First-principles data

Crystal	Space group	System	Method	Mean density of states in a window of roughly ±0.2 eV centred on EF [states/eV per atom]	E(ε) − E(0) [meV per atom]	Mean biaxial stress (tension positive) [GPa]
Y-Ag-Zn compound Y4Ag3Zn	P4/mmm	+2% biaxial strain in the (001) plane	DFT-PBEsol	0.727	4.699	1.892